According to r²SCAN, the (3 3 1) facet of cubic Laves phase HfMo2 has a surface formation energy of 3.01 J/m^2. According to r²SCAN, triclinic Rb2PdGeO4 (P-1) has a volume per atom of 17.2 A^3/atom. According to r2SCAN+rVV10, monoclinic ordered CdSiSb0.5As1.5 (Pc) has a mass density of 5.18 g/cm^3, an E_compound − E_competing phases of 40 meV per atom and an energy of cohesion of 3.15 eV/atom. At the r2SCAN+rVV10 level, tetragonal ThNiBN (P4/nmm) shows a mass density of 10.47 g/cm^3, an E_compound − E_competing phases of -6 meV per atom, an energy of cohesion of 6.73 eV/atom and a total DOS at the Fermi energy of 0.47 per eV per atom. According to r2SCAN+U, monoclinic CaFe3O(PO4)3 (P2_1/m) has an elastic shear modulus of 49 GPa and a modulus of elasticity of 126 GPa. At the HSE06 level, MgCd2MnTe4 (I-4) shows a calculated bandgap of 2.31 eV. According to HSE06, Sc(SH)S (P3m1) has a calculated smallest valence-to-conduction band separation at the same k-point of 3.83 eV. At the r²SCAN level, tetragonal Fe2Au (I4/mmm) shows a maximum local magnetic moment of 2.99 Bohr magnetons, a magnetisation μ0M of 0.00 T, an absolute value of the spin polarization at EF of 0.00 % and a ferromagnetic stabilization energy relative to the lowest competing magnetic order of -10 meV per magnetic atom. According to DD-RSH-CAM, monoclinic CaC2-III has a calculated bandgap of 4.64 eV. According to r²SCAN, rhombohedral Hf4Sn2N3 (R-3m) has an E_f of -1.27 eV/atom. At the r²SCAN level, tetragonal AlTa2O6 (P4_2/mnm) shows an incompressibility of 258 GPa. At the r²SCAN level, tetragonal Ba3Sc2O5I2 (I4/mmm) shows a mass density of 5.28 g/cm^3, an E_compound − E_competing phases of 16 meV per atom and an energy of cohesion of 5.69 eV/atom. At the r2SCAN+U level, monoclinic PbCu7W8O32 (C2) shows an E_f of -1.74 eV/atom. According to r²SCAN, a neutral Mg monovacancy in orthorhombic LiMg2Al2PTe4 (C222_1) (magnesium-rich environment) has a formation energy of 1.97 eV. At the r²SCAN level, CaFe2O4-type BaLa2O4 shows an E_f of -3.43 eV/atom. According to r2SCAN+rVV10, the (1 1 0) facet of chalcopyrite CuGaTe2 has an IP of 4.88 eV.